First-principles data

CuAuZnAl [F-43m] was studied in r2SCAN meta-GGA, where its calculated band gap with spin-orbit coupling equals 0.00 eV.